Calculated properties

Compound; Functional; Remark; log10 of the forward rate constant in s⁻¹ at 200 °C; log10 of the forward rate constant in s⁻¹ at 300 °C; log10 of the forward rate constant in s⁻¹ at 400 °C; Base-10 logarithm of the per-site reverse rate constant in s⁻¹ at 300 °C and unit coverages
SiH2N(C(CH3)(NCH3))(CH3)* → SiHN(C(CH3)(NCH3))(CH3)* + H* over NiSi(010), Ni/Si termination, axes b < a < c; harmonic transition-state theory on rev-vdW-DF2; "this method missed its lab check on barriers; the surface itself rearranges; the saddle is mainly another motion than the bond's breaking"; 12.3; 12.5; 12.6; 9.8